Calculated properties

With harmonic transition-state theory on rev-vdW-DF2, we obtain for the surface reaction SiF3CH3_ads → CH3_ads + SiF3_ads over Ru(0001) (remark: this method missed its lab check on barriers) a log10 of the forward rate constant in s⁻¹ (200 °C) of 3.3, a log10 of the forward rate constant in s⁻¹ (300 °C) of 4.6, a log10 of the forward rate constant in s⁻¹ (400 °C) of 5.6, a log10 of the backward rate constant in s⁻¹ (300 °C, per site at unit coverages) of -1.9 and a log10 of the reaction probability per collision from the gas (300 °C) of -8.4.
Calculations on the reaction cyclo[CH2CH2CH2CH2CH2CH2CH2CH2]* → cyclo[CH2CH2CH2CH2CH2CH2CH2CH]* + H* on Ir(111) with harmonic transition-state theory on optB88-vdW//rev-vdW-DF2 (remark: the same calculation in rev-vdW-DF2 missed its lab check on barriers) yield a log10 of the forward rate constant in s⁻¹ (200 °C) of 6.1, a log10 of the forward rate constant in s⁻¹ (300 °C) of 7.3, a log10 of the forward rate constant in s⁻¹ (400 °C) of 8.1, a log10 of the backward rate constant in s⁻¹ (300 °C, per site at unit coverages) of 7.3 and a log10 of the reaction probability per collision from the gas (300 °C) of -1.2.